Q: What does r2SCAN give for a free-standing 1.41 nm thick (10-10) film of Ru [P63/mmc] (12 atomic layers, both faces Ru-terminated and cut 0.78 Å above the next layer) (remark: magnetic here, unlike the bulk, perhaps spuriously; functionals differ widely on its moments)?
A: The largest atomic magnetic moment is 0.51 μB, the lowest atomic magnetic moment (negative if opposed to the largest) is -0.01 μB and the net sum of the atomic magnetic moments (per 12-atom cell) is 1.48 μB.

Q: What does r2SCAN ΔSCF on r2SCAN+rVV10 geometries give for an O atom (in CH2O2; bonded to H and C) of reacted HCOOH (turned into C2H5O2 (with CH3 from the slab, on Si)) on a-SiO2 with CH3 bonded to surface Si at 4.1 groups/nm² (adsorbed at a surface density of 0.69 × 10¹⁴ per cm²) (remark: its lab check passed, but had no case like this; one small patch, and a learned potential made the glass; other products may be lower)?
A: The core-level O 1s binding energy (from the vacuum level of the adsorbate-free surface, calibrated to one measured line) is 538.19 eV, the core-level O 1s binding-energy shift (relative to the substrate's own line) is 0.86 eV, the initial-state part of the O 1s shift (relative to the substrate's own line) is 0.27 eV and the final-state (screening) part of the O 1s shift (relative to the substrate's own line) is 0.59 eV.

Task: estimate the DD-PBE0 on HSE06 geometries result for a substitutional Zn impurity at the Si site (Zn_Si) in 4H-SiC (4H polytype, charge -1, spin 1/2, on the hexagonal site of Si, about Cs symmetry, nucleus: C with 3 Si at 1.82 to 1.83 Å and 1 Zn at 2.00 Å, 3.35 Å from the atom with the most spin, mean of 2 alike).
Answer: isotropic ¹³C hyperfine coupling a 6.32 MHz, axial ¹³C hyperfine coupling b (A∥ = a + 2b) 7.38 MHz and net spin on the atom (in its Voronoi cell) 0.071 electrons

Q: What does rev-vdW-DF2 give for TiF4* + H* → TiF3* + HF* on Si-terminated C54-TiSi2(111) (remark: the saddle is only one stage's, and another may be higher; DFT didn't follow the whole path)?
A: The Ti-F distance in the transition state (breaking bond) is 2.07 Å, the F-H distance in the transition state (forming bond) is 1.16 Å, the magnitude of the transition state's imaginary frequency (rigid slab) is 647 cm-1, the net Bader charge on the adsorbate in the transition state is -0.10 e and the zero-point correction to the forward barrier is -0.09 eV.

Q: What does TASK on r2SCAN geometries give for R3m-phase InGaZnO4 doped on the O site at Se/(Se + O) = 6.25 at.% (3.1×10²¹ Se atoms/cm³) (crystal with Ga and Zn in separate layers, periodic array of neutral dopants, site beside 1 Ga and 3 Zn, at the undoped r2SCAN lattice, site symmetry 3m, no spin-orbit coupling) (remark: not checked against measurements; another form is close in energy, and other methods may prefer it; the valence band edge is ill-defined)?
A: The shift on doping of the lowest level into which the valence band edge splits is -0.538 eV, the spectral weight of the lowest level into which the valence band edge splits is 21 %, the shift on doping of the second-lowest level into which the valence band edge splits is 0.639 eV and the spectral weight of the second-lowest level into which the valence band edge splits is 47 %.

Q: What does r2SCAN+rVV10 give for a freestanding Hf0.5Zr0.5O2 membrane with (011) faces and 8 cation layers, derived from the monoclinic P21/c polymorph (alternating Hf and Zr planes, -1.5% biaxial strain, clean surfaces) (remark: not checked against measurements; the k-mesh can miss a band edge)?
A: The electron affinity (from the bulk band edge, face with the higher vacuum level) is 2.94 eV and the electron affinity (from the bulk band edge, face with the lower vacuum level) is 2.81 eV.

Task: estimate the B2GP-PLYP-D3(BJ)//ωB97X-D3(BJ) result for the gas-phase ion-pair formation e⁻ + GeCl2(SMe2) → GeCl2⁻ + Me2S⁺ + e⁻ (remark: not checked against measurements).
Answer: thermochemical threshold energy at 0 K 7.97 eV

Q: What does r2SCAN give for slip by 1/2[110] on (001) in Pb1 Te1 [Fm-3m, cubic] (interplanar spacing 3.27 Å at the slip plane) (remark: not checked against measurements)?
A: The unstable stacking fault energy (relaxed only along the normal) is 296 mJ/m², the fraction of the slip at the energy's maximum (relaxed only along the normal) is 0.5 and the greatest restoring stress (relaxed only along the normal) is 3.24 GPa.

Q: What does rev-vdW-DF2 give for one Si dopant at a first-layer W lattice site of the W(110) slab?
A: The height of Si above the clean surface's top atoms is 0.09 Å, the displacement of Si from the lattice site is 0.09 Å, the distance from Si to the nearest W is 2.74 Å, the Bader charge of Si is -0.40 e and the largest displacement of a host atom is 0.04 Å.

Task: estimate the DD-PBE0 on HSE06 geometries result for Ti at an interstitial site (Ti_i) in m-HfO2 (charge +3, spin 1/2, about C1 symmetry, nucleus: Hf with 7 O at 2.00 to 2.29 Å, 3.17 Å from the atom with the most spin) (remark: hardly checked against measurements for such a metal; the isotropic part lacks core polarization).
Answer: isotropic ¹⁷⁷Hf hyperfine coupling a 10.9 MHz and axial ¹⁷⁷Hf hyperfine coupling b (A∥ = a + 2b) 0.39 MHz

Task: estimate the ωB97M-V//ωB97X-D3(BJ) result for dissociative electron attachment to gas-phase AlOBr yielding O⁻ and AlBr (remark: not checked against measurements).
Answer: thermochemical threshold energy at 0 K 2.73 eV

Task: estimate the PBE0-D3(BJ)//ωB97X-D3(BJ) result for the gas-phase dissociative ionization e⁻ + SnH3(NHtBu) → SnH3 + NHtBu⁺ (rearranged) + 2 e⁻ (remark: not checked against measurements).
Answer: thermochemical threshold energy at 0 K 7.69 eV

Task: estimate the PBEsol result for Na diffusing interstitially in B1 MgO (path: the lowest for long-range travel, charge +1) (remark: a rival form or path lies close; not checked against measurements).
Answer: migration volume (positive if pressure raises the barrier) 2.0 Å³, slope of the migration barrier with tensile biaxial strain in the (001) plane (minimum over orientations) -311 meV/%, slope of the migration barrier with tensile biaxial strain in the (001) plane (maximum over orientations) 115 meV/%, slope of the migration barrier with tensile strain under uniaxial stress along [110] (minimum over orientations) -162 meV/% and slope of the migration barrier with tensile strain under uniaxial stress along [110] (maximum over orientations) 54 meV/%

Task: estimate the PBEsol result for polar orthorhombic ZrO2 (space group 29) with a cation-site Si fraction of 6.25% ((111)-oriented film at -1% biaxial strain, single Zr30Si2O64 special quasirandom structure) (remark: not checked against measurements).
Answer: lattice constant a 5.264 Å, lattice constant b 5.020 Å and lattice constant c 5.032 Å

Q: What does r2SCAN with HSE06 band edges give for a substitutional Pb impurity at the Zn site (Pb_Zn) in ordered inverse spinel Zn2SnO4 [P4122, tetragonal] (substitutional on Wyckoff letter c (multiplicity 4), oxygen coordination number 4, mean neighbour distance 1.99 Å) (remark: a further charge may be stable)?
A: The highest stable charge is 2 e and the lowest stable charge is 0.00 e.

Q: What does transition-state theory on optB88-vdW//r2SCAN+rVV10 (no better than guessing on published processes) give for the initial uptake of tricarbonyl(trimethylenemethane)ruthenium after the inhibitor acetylacetone (enol) (100 Pa; a layer with a one-molecule gap in each cell wherever it stays) on bare ruthenium (0001) substrate compared with a beta-Si3N4 (0001) substrate exposing 6.0 OH and 6.0 NH sites per nm² (P_prec = 10 Pa) (remark: r2SCAN+rVV10 missed its lab check on sticking probabilities; first steps on ideal surfaces, not a film's selectivity; the slab has a lower form; this approach missed its lab check on selectivity; uptake on Ru(0001) is rough; uptake on hydroxylated Si3N4 may be too low)?
A: The log10 of the uptake rate on Ru(0001) over that on hydroxylated Si3N4 (150 °C) is 12.7.